DFT results

Q: What does r2SCAN+rVV10 give for a loss peak (mostly the antisymmetric C-H stretch of CH3 bonded to Si) in the infrared difference spectrum (after less before, reacting groups only, field normal to the surface, 20 cm-1 line width) of the step O-SiMe3* + Si2Cl6 → O-Si(SiCl3)Cl2* + SiMe3Cl (earlier: SiMe3(NMe2) binds at O-H and loses NMe2 as HNMe2; SiCl3 = trichlorosilyl) on α-cristobalite SiO2(101) with 4.9 single silanols per nm² (1.6 nm² cell) (remark: not checked against measurements; the product may have lower forms)?
A: The decrease in IR intensity per cell (single-line equivalent, matched by peak height) is 16 km/mol.